DFT results

LDA on r2SCAN+rVV10 geometries run on vacuum-separated ZrO2 (100) slab containing 6 cation planes and constructed from the non-centrosymmetric orthorhombic structure (space group Pca2_1), polar axis c, 1×2 cell, bare, doped with 1 Al for Zr and 1 F for O per 51 Å² cell, dopants in the outermost cation layer (remark: the same calculation in r2SCAN+rVV10 missed its lab check; the doped film is only metastable; the doped film is only metastable with the dopants in the middle) finished: ΔE_seg vs. mid-slab site (< 0 if segregation is favored) = -1.502 eV per Al
PBEsol on r2SCAN+rVV10 geometries run on a free-standing (110) film of 6 cation layers cut from rutile (P42/mnm) TiO2, 2×1 cell, bare, doped with 1 Al for Ti and 1 F for O per 38 Å² cell, dopants in the second cation layer (remark: the same calculation in r2SCAN+rVV10 missed its lab check) finished: ΔE_seg vs. mid-slab site (< 0 if segregation is favored) = -0.224 eV per Al
one-shot HSE06 on r2SCAN+rVV10 orbitals and geometries run on a free-standing (111) film of 6 cation layers cut from polar orthorhombic (Pca21) HfO2, polar axis c, with 1 × (OH⁻ added on the positive face and H⁺ added on the negative face), doped with 2 Al for Hf and 1 O vacancy per 45 Å² cell, dopants in the outermost cation layer at the polarization's negative face (remark: the same calculation in r2SCAN+rVV10 missed its lab check; includes a lasting rearrangement of the host; the doped film is only metastable with the dopants in the middle) finished: ΔE_seg vs. mid-slab site (< 0 if segregation is favored) = -0.786 eV per Al